First-principles data

Within r2SCAN+rVV10, Tm(OH)2Cl [#62] is found to have a max. phonon frequency of 3708 cm-1, a highest LO phonon frequency at Γ of 3708 cm-1, a phonon band center of 749 cm-1, a first-moment Debye temperature of 1437 K, a widest phononic band gap of 2767 cm-1 and a zero-point energy of 139.3 meV/atom.
GeP2Se6 [R3] was studied in r2SCAN+rVV10, where its max. phonon frequency equals 471 cm-1, its phonon band center equals 187 cm-1, its first-moment Debye temperature equals 359 K, its widest phononic band gap equals 104 cm-1, its zero-point energy equals 34.8 meV/atom and its specific heat capacity at constant volume c_V (T = 298 K) equals 0.336 J/g·K.
Within r2SCAN, Na3Mg(CO3)2Cl [Fd-3] is found to have a max. phonon frequency of 1572 cm-1, a phonon band center of 470 cm-1, a first-moment Debye temperature of 902 K, a widest phononic band gap of 311 cm-1, a zero-point energy of 87.4 meV/atom and a specific heat capacity at constant volume c_V (T = 298 K) of 0.910 J/g·K.
CuGeF5 [Immm] was studied in r2SCAN (remark: has imaginary modes; may be too low, without LO-TO splitting), where its max. phonon frequency equals 656 cm-1.
Within r2SCAN, KNa3WO5 [C2/m] is found to have a max. phonon frequency of 858 cm-1, a highest LO phonon frequency at Γ of 858 cm-1, a phonon band center of 313 cm-1, a first-moment Debye temperature of 601 K, a widest phononic band gap of 77 cm-1 and a zero-point energy of 58.2 meV/atom.
Within r2SCAN+rVV10, NdAl3Br12 [#152] (remark: has imaginary modes) is found to have a max. phonon frequency of 476 cm-1 and a highest LO phonon frequency at Γ of 476 cm-1.
Within r2SCAN+U, Bi2MgCrO6 [#2] (remark: has imaginary modes; may be too low, without LO-TO splitting) is found to have a max. phonon frequency of 665 cm-1.
Tb3NS3 [#62] was studied in r2SCAN, where its max. phonon frequency equals 623 cm-1, its highest LO phonon frequency at Γ equals 623 cm-1, its phonon band center equals 217 cm-1, its first-moment Debye temperature equals 417 K, its widest phononic band gap equals 109 cm-1 and its zero-point energy equals 40.4 meV/atom.
Within r2SCAN+rVV10, InSe [Pmmn] is found to have a max. phonon frequency of 240 cm-1, a phonon band center of 114 cm-1, a first-moment Debye temperature of 220 K, a widest phononic band gap of 22 cm-1, a zero-point energy of 21.3 meV/atom and a specific heat capacity at constant volume c_V (T = 298 K) of 0.249 J/g·K. Measurements on InSe (hexagonal) find a Debye temperature of 190 K.
Within r2SCAN+U, Cs2LiMnO4 [Cmc21] is found to have a max. phonon frequency of 852 cm-1, a highest LO phonon frequency at Γ of 848 cm-1, a phonon band center of 305 cm-1, a first-moment Debye temperature of 586 K, a widest phononic band gap of 224 cm-1 and a zero-point energy of 56.8 meV/atom.
Within r2SCAN, Sr3Ge2O7 [#139] is found to have a max. phonon frequency of 784 cm-1, a highest LO phonon frequency at Γ of 715 cm-1, a phonon band center of 322 cm-1, a first-moment Debye temperature of 618 K, a widest phononic band gap of 30 cm-1 and a zero-point energy of 59.9 meV/atom.
Within r2SCAN, TlCuZrS3 [#63] is found to have a max. phonon frequency of 341 cm-1, a phonon band center of 173 cm-1, a first-moment Debye temperature of 331 K, a widest phononic band gap of 0 cm-1, a zero-point energy of 32.1 meV/atom and a specific heat capacity at constant volume c_V (T = 298 K) of 0.305 J/g·K.
Cu2CoF6 [#9] was studied in r2SCAN+U, where its max. phonon frequency equals 612 cm-1, its highest LO phonon frequency at Γ equals 612 cm-1, its phonon band center equals 266 cm-1, its first-moment Debye temperature equals 511 K, its widest phononic band gap equals 22 cm-1 and its zero-point energy equals 49.5 meV/atom.
Within r2SCAN+U, SrMnP2O7 [P21/c] is found to have a max. phonon frequency of 1194 cm-1, a highest LO phonon frequency at Γ of 1194 cm-1, a phonon band center of 470 cm-1, a first-moment Debye temperature of 901 K, a widest phononic band gap of 173 cm-1 and a zero-point energy of 87.4 meV/atom.
Within r2SCAN, rock-salt CaS [Fm-3m] is found to have a max. phonon frequency of 350 cm-1, a highest LO phonon frequency at Γ of 350 cm-1, a phonon band center of 201 cm-1, a first-moment Debye temperature of 386 K, a widest phononic band gap of 0 cm-1 and a zero-point energy of 37.5 meV/atom. As measured, it has a zone-centre LO phonon of 342 cm⁻¹.
Within r2SCAN, BiZn2O2(PO4) [#62] is found to have a max. phonon frequency of 1128 cm-1, a phonon band center of 390 cm-1, a first-moment Debye temperature of 749 K, a widest phononic band gap of 289 cm-1, a zero-point energy of 72.6 meV/atom and a specific heat capacity at constant volume c_V (T = 298 K) of 0.394 J/g·K.
Within r2SCAN, paralstonite Ba0.5Ca0.5CO3 is found to have a max. phonon frequency of 1557 cm-1, a highest LO phonon frequency at Γ of 1557 cm-1, a phonon band center of 524 cm-1, a first-moment Debye temperature of 1005 K, a widest phononic band gap of 359 cm-1 and a zero-point energy of 97.4 meV/atom.
Within r2SCAN, hexagonal Ta2N [#162] is found to have a max. phonon frequency of 631 cm-1, a phonon band center of 296 cm-1, a first-moment Debye temperature of 567 K, a widest phononic band gap of 289 cm-1, a zero-point energy of 55.0 meV/atom and a specific heat capacity at constant volume c_V (T = 298 K) of 0.162 J/g·K. In the lab, Ta2N (phase not stated) shows a Debye temperature of 231 K.
BaPdMoO6 [P312] was studied in r2SCAN, where its max. phonon frequency equals 738 cm-1, its phonon band center equals 350 cm-1, its first-moment Debye temperature equals 671 K, its widest phononic band gap equals 131 cm-1, its zero-point energy equals 65.1 meV/atom and its specific heat capacity at constant volume c_V (T = 298 K) equals 0.394 J/g·K.
NaCu(SO4)F [#15] was studied in r2SCAN, where its max. phonon frequency equals 1220 cm-1, its highest LO phonon frequency at Γ equals 1220 cm-1, its phonon band center equals 422 cm-1, its first-moment Debye temperature equals 809 K, its widest phononic band gap equals 307 cm-1 and its zero-point energy equals 78.5 meV/atom.
CaNi2Fe(PO4)3 [#74] was studied in r2SCAN+U, where its max. phonon frequency equals 1175 cm-1, its highest LO phonon frequency at Γ equals 1167 cm-1, its phonon band center equals 474 cm-1, its first-moment Debye temperature equals 910 K, its widest phononic band gap equals 182 cm-1 and its zero-point energy equals 88.2 meV/atom.
Within r2SCAN+rVV10, α-MgCl2 [R-3m] is found to have a max. phonon frequency of 401 cm-1, a highest LO phonon frequency at Γ of 401 cm-1, a phonon band center of 205 cm-1, a first-moment Debye temperature of 393 K, a widest phononic band gap of 0 cm-1 and a zero-point energy of 38.1 meV/atom.
Within r2SCAN, NbIrSi [Pnma] (remark: may be too low, without LO-TO splitting) is found to have a max. phonon frequency of 448 cm-1.
2H delafossite CuGaO2 was studied in r2SCAN, where its max. phonon frequency equals 767 cm-1, its phonon band center equals 350 cm-1, its first-moment Debye temperature equals 672 K, its widest phononic band gap equals 60 cm-1, its zero-point energy equals 65.2 meV/atom and its specific heat capacity at constant volume c_V (T = 298 K) equals 0.464 J/g·K.
Within r2SCAN, LiCaSb [#62] is found to have a max. phonon frequency of 372 cm-1, a phonon band center of 188 cm-1, a first-moment Debye temperature of 361 K, a widest phononic band gap of 56 cm-1, a zero-point energy of 35.0 meV/atom and a specific heat capacity at constant volume c_V (T = 298 K) of 0.408 J/g·K.
Within r2SCAN, AgTaO3 [#62] (remark: has imaginary modes) is found to have a max. phonon frequency of 928 cm-1.
Within r2SCAN+U, Zn2CoTeO6 [C2/c] is found to have a max. phonon frequency of 754 cm-1, a highest LO phonon frequency at Γ of 754 cm-1, a phonon band center of 364 cm-1, a first-moment Debye temperature of 697 K, a widest phononic band gap of 33 cm-1 and a zero-point energy of 67.6 meV/atom.
La2Fe2O3S2 [#139] was studied in r2SCAN, where its max. phonon frequency equals 551 cm-1, its phonon band center equals 234 cm-1, its first-moment Debye temperature equals 449 K, its widest phononic band gap equals 0 cm-1, its zero-point energy equals 43.6 meV/atom and its specific heat capacity at constant volume c_V (T = 298 K) equals 0.394 J/g·K.
Within r2SCAN+U, Zn2Ni3O8 [#12] is found to have a max. phonon frequency of 730 cm-1, a highest LO phonon frequency at Γ of 722 cm-1, a phonon band center of 422 cm-1, a first-moment Debye temperature of 810 K, a widest phononic band gap of 0 cm-1 and a zero-point energy of 78.5 meV/atom.
Within r2SCAN, Ti3O [#163] is found to have a max. phonon frequency of 495 cm-1, a phonon band center of 294 cm-1, a first-moment Debye temperature of 564 K, a widest phononic band gap of 68 cm-1, a zero-point energy of 54.7 meV/atom and a specific heat capacity at constant volume c_V (T = 298 K) of 0.523 J/g·K.
NiCrTiS4 [#74] was studied in r2SCAN (remark: may be too low, without LO-TO splitting), where its max. phonon frequency equals 403 cm-1.
SiC2N6H12F6 [#12] was studied in r2SCAN+rVV10, where its max. phonon frequency equals 3605 cm-1, its highest LO phonon frequency at Γ equals 3603 cm-1, its phonon band center equals 1087 cm-1, its first-moment Debye temperature equals 2085 K, its widest phononic band gap equals 1686 cm-1 and its zero-point energy equals 202.2 meV/atom.